Computed values

- Ba1 S5 Si2 [Fd-3m, No. 227]: r2SCAN meta-GGA formation energy -1.28 eV/atom
- Li2 Lu1 O4 Sc1 [I-4m2, No. 119]: r2SCAN meta-GGA formation energy -3.20 eV/atom
- SrTiSiO5 [C2/c]: r2SCAN meta-GGA formation energy -3.31 eV/atom
- Cu3 Hf1 Mg4 O12 [Im-3, No. 204]: r2SCAN meta-GGA formation energy -1.70 eV/atom
- C1 Si7 [I-42m, No. 121]: DFT (PBE) formation energy 0.10 eV/atom
- Ba2 La1 Rb1 Te4 [P2_1/m, No. 11]: r²SCAN+rVV10 formation energy -1.87 eV/atom
- Ni1 S1 [F-43m, No. 216]: r2SCAN meta-GGA formation energy -0.41 eV/atom; vs expt.: Ni1 S1 (α): formation enthalpy = -82 kJ/mol
- K1 Nb1 S2 [P-6m2, No. 187]: r2SCAN meta-GGA formation energy -1.39 eV/atom